Calculated properties

At the PBEsol on HSE06 geometries level, Cr(Hf) in HfZrO4 (hafnium zirconate) in Pc, no. 7 (polar orthorhombic phase, Hf and Zr in alternate (001) planes, charge -1, spin 3/2, about C1 symmetry) shows a total spin population on the Cr atoms of 2.81 electrons, a total spin population on the Hf atoms of 0.02 electrons, a total spin population on the O atoms of 0.13 electrons and a total spin population on the Zr atoms of 0.04 electrons.

According to optB88-vdW on rev-vdW-DF2 geometries, an ordered monolayer of the phosphonic acid C4H11O3P (R-PO(OH)2 → RPO3H* + H*, R = butyl, H* on a surface anion) on pristine RuO2(110) (remark: not checked against measurements; r2SCAN+rVV10's magnetism here may be an artefact; a small difference, which magnifies errors; at one density or more, a proton has passed between the heads, so the equation gives their average form; at one density or more, without spin, though the layer may be magnetic) has a differential reaction energy per molecule from 2.55 to 3.40 molecules/nm² (negative = favorable) of -1.9 eV.

According to a mean-field microkinetic model on RPBE//rev-vdW-DF2 (worse than guessing on published processes), thermal ALD of MoSi2 on Mo/Si-terminated tetragonal MoSi2(110) from MoI4, then SiH4, then H2 (doses: 10 Pa for 2 s then 100 Pa for 10 s then 100 Pa for 10 s, with 5 s purges) (remark: this model missed its lab check; growth from the precursor alone may be false; some by-products' volatility is assumed; no growth of MoSi2; that may be false, as this functional puts deposition too far uphill) has a net per-cycle Mo growth at 100 °C of 0.00 atoms/nm², a net per-cycle Si growth at 100 °C of 0.00 atoms/nm², a net per-cycle Mo growth at 200 °C of 0.052 atoms/nm² and a net per-cycle Si growth at 200 °C of 0.10 atoms/nm².

At the PBEsol ΔSCF on HSE06 geometries level, a P atom (bonded to 4 In at 2.60 to 2.69 Å; 2.6 Å from the defect's centre; 1.6 Å into the InP from the interface) at an In dangling bond (backed by two P and one O) (charge +1; 0.6 Å into the InP from the interface) in a stack of Al2O3 on InP(001) with In termination (remark: atoms' shifts narrowly missed their lab check; one small model of the interface; the defect has rebonded away from its first site) shows a P 2p XPS chemical shift relative to the average binding energy inside defect-free InP of 0.49 eV, an initial-state P 2p CLS vs. the mean line of the defect-free InP interior of 0.58 eV and a screening contribution to the P 2p core-level shift, referenced to the average inside the InP without the defect of -0.09 eV.